Computed values

InGaZnO4 (space group P2/m, #10), Sn_Ga–Zn_Ga, Ga and Zn ordered in rows, charge +1, spin 1/2, about C1 symmetry, nucleus: In with 6 O at 2.15 to 2.23 Å, 4.64 Å from the atom with the most spin / PBEsol on HSE06 geometries (remark: the isotropic part lacks core polarization) / ¹¹⁵In isotropic hyperfine constant: -28.0 MHz / anisotropic ¹¹⁵In hyperfine interaction constant b (A∥ = a + 2b): 0.55 MHz
NbSi2 (space group P6222), Ru migration by the interstitial mechanism / optB86b-vdW on r²SCAN geometries (remark: not checked against measurements) / activation energy for migration in the [001] direction: 1.75 eV / E_m (3D): 1.84 eV / dissolution energy of Ru at the rate-limiting saddle point (reference: bulk ruthenium): 4.19 eV
pristine m-ZrO2(-111) surface, band of the symmetric C-H stretch of CH3 bonded to N (one mode per cell) at the reacting site after the step SiMe3(NMe2) → SiMe3* + NMe2*, 1.3 nm² cell / DFT-PBEsol (remark: not checked against measurements; the product may have lower forms; rough, from few k-points) / sum of the two in-plane components of the infrared intensity per cell: 44 km/mol
Ni2Al3 (space group P-3m1, #164), (10-10) slab, D513 structure, 17.3 Å slab, cut between atomic planes 1.16 Å apart, with Al outermost on one side and Ni and Al on the other, reconstructed in a cell of 6.30 × 6.30 Å at 101°, on the side cut with Al outermost, for the Al atom 1.10 Å below the outermost atom / DFT-r2SCAN / partial charge from Bader analysis: 1.48 e / shortest aluminum-nickel distance: 2.431 Å
HCOOH(ads) → COOH(ads) + H(ads) on Rh(111) at a CH2CHCH2 precoverage of 3.0 nm⁻², 1.01 nm² cell / optB88-vdW//rev-vdW-DF2 (remark: not checked against measurements) / energy change of the surface reaction, each species adsorbed on its own: -0.61 eV
HfZrO4 (space group Pc, #7), Al_Hf–La_Hf, polar orthorhombic phase, Hf and Zr in alternate (001) planes, charge -1, spin 1/2, about C1 symmetry, nucleus: O with 1 Al at 1.88 Å, 1 Zr at 2.28 Å and 1 La at 2.60 Å, with the most spin / DFT-HSE06 (remark: this charge is never the stable one) / isotropic ¹⁷O hyperfine constant A_iso: -58.8 MHz / anisotropic ¹⁷O hyperfine coupling constant b (A∥ = a + 2b): -96.9 MHz / ¹⁷O quadrupole coupling constant: -9.93 MHz / EFG asymmetry parameter η: 0.58 / spin density integrated over the atom's Voronoi cell: 0.622 electrons / s-orbital spin population in the atom's PAW sphere: 0.012 electrons
the reaction AlH* → Al* + H* on Al/Ru-terminated RuAl(110) / harmonic transition-state theory on RPBE//rev-vdW-DF2 / log10 of the backward rate constant in site⁻¹ s⁻¹ at 300 °C and unit coverages: 11.5
amorphous phase of In-Ga-Zn-O with 2:1:2 cation stoichiometry, Zn atom (neighbours O at 1.88, 1.92, 2.00 and 2.06 Å; nearest metal Zn at 3.00 Å; 3.07 Å from the defect) at interstitial H (charge +1; as a hydroxyl; nearest metals Zn at 2.3 Å, Ga at 2.5 Å, Zn at 2.5 Å, In at 2.7 Å and Ga at 2.9 Å) / DFT-r2SCAN (remark: such values missed their lab check; a learned potential made the glass) / electric quadrupole interaction constant C_Q(⁶⁷Zn): -24.4 MHz / EFG asymmetry parameter η: 0.69
Hf_Mg-doped MgZnO2 (Pmc2_1, 3.12% of Mg sites, 6.6×10^20 cm^-3), ordered alloy, periodic array of neutral dopants, at the undoped r2SCAN lattice, no spin-orbit coupling / DFT-r2SCAN (remark: the same calculation in HSE06 missed its lab check) / increase in the optical gap ΔE_g,opt (undoped host, rigid bands, equal electron density): 1.109 eV / rigid-band electron optical effective mass of the undoped host at equal carrier density: 0.506 m0 / rigid-band unscreened plasma energy of the pristine host at equal electron density: 1.90 eV
α-cristobalite SiO2(101) with 4.9 single silanols per nm², reaction Al-O-H* + LaCp3 → Al-O-La(C5H5)2* + CpH (next cycle's ligand exchange; following O-H* + AlMe3 → O-AlMe2* + CH4 and then O-AlMe2* + H2O → O-AlMe(OH)* + CH4 and then O-AlMe(OH)* + H2O → O-Al(OH)2* + CH4; the grafted Al is bonded to one O and one OH of the surface), 1.63 nm² cell / r²SCAN+rVV10 (remark: this method missed its lab check on barriers; the reference surface relaxed to a lower form; the starting fragment isn't quite the equation's) / E_a (from the adsorbed state): 0.47 eV / saddle-point energy relative to the reactant asymptote: -1.12 eV / reverse activation energy relative to the adsorbed products: 0.64 eV / effective activation barrier E_eff (maximum height of any state above any preceding state, desorption included): 0.92 eV
diamond cubic Si (space group Fd-3m, #227), Au_Si–Na_i, charge -1, spin 1/2, about C1 symmetry / PBEsol on HSE06 geometries / spin population summed over all Au atoms: 0.15 electrons / spin population summed over all Na atoms: 0.01 electrons / spin population summed over all Si atoms: 0.83 electrons
CH3OH adsorbed on the Ru(10-15) surface with 1.8 preadsorbed EtCp ligands per nm², 1.69 nm² cell / optB88-vdW//rev-vdW-DF2 (remark: the same calculation in rev-vdW-DF2 missed its lab check on clean surfaces) / binding energy to the surface (negative if bound): -0.80 eV
clean Si0.5Ge0.5(100)-p(2×2) with buckled dimers, B atom (in BCl2; bonded to 2 Cl, and to Ge of the surface) of reacted BCl3 (split into BCl2 (on Ge) and Cl (on Si)), coverage 0.82 per nm² / PBEsol ΔSCF on r²SCAN+rVV10 geometries (remark: its lab check passed, but had no case like this; one random arrangement of the alloy; other products may be lower; less sure, as electrons probably drifted into a level that the hole pulls down) / B 1s core ionization energy (relative to the vacuum level of the surface with no adsorbate, calibrated using one experimental peak): 196.28 eV
dissociation of SiH4* into SiH3* and H* on the Si-terminated (112) surface of tetragonal WSi2 precovered with 7.2 Si/nm², 1.24 nm² cell / optB88-vdW//rev-vdW-DF2 (remark: not checked against measurements; the surface itself rearranges; an adsorbed state may be short-lived) / energy change of the surface reaction, each species adsorbed on its own: -0.73 eV
amorphous phase of In-Ga-Zn-O with 1:2:1 cation stoichiometry, O atom (bonded to 3 In and 1 Zn; 3.31 Å from the defect) at an O vacancy holding one H (charge +1; as H on metal; the missing O was bonded to 1 In and 2 Zn; nearest metals Zn at 1.9 Å, In at 1.9 Å, Zn at 1.9 Å, Ga at 3.5 Å and Ga at 3.7 Å) / DFT-r2SCAN (remark: not checked against measurements; a learned potential made the glass; includes a lasting rearrangement of the glass; without the cell's charged background, about 0.2 eV higher per unit of positive charge; with the core hole its sign may differ) / O 1s binding energy shift without final-state effects, relative to the O average in the defect-free film: -0.02 eV / initial-state O 1s core-level binding energy shift relative to the same atom in the defect-free structure: -0.31 eV
tetragonal (P42/nmc) HfO2 with Gd on 12.5% of the cation sites and compensating vacancies on 3.12% of the O sites, clamped to the polar phase's (111) plane at -2% biaxial strain, in its own lowest orientation, one quasi-random Hf28Gd4O62 cell / r²SCAN+rVV10 (remark: this method missed its lab check; the tetragonal cell is distorted, and is tetragonal only on average) / total energy relative to the ferroelectric orthorhombic (Pca2_1) film: -26.7 meV per formula unit